Calculated properties

At the r²SCAN+rVV10 level, trigonal Ni2TlTe3 in P-3m1, trigonal shows a rigidity modulus of 20 GPa and an E of 52 GPa. At the diffusion Monte Carlo on cohesion (with LDA's fixed nodes) level, cubic SiI4 in Pa-3, cubic shows an atomisation energy per atom calculated with diffusion QMC of 2.43 eV atom⁻¹. Experiment gives it a cohesive energy of 2.18 eV per atom (heats of formation). At the r2SCAN level, cubic Laves phase Ni2Sc(110) (spin-paired calculation) shows a surface energy per unit area of 2.12 J m-2. According to r2SCAN, orthorhombic Ga2InMnTi4 in Pmmm, orthorhombic has a volume of 16.6 Å3/atom.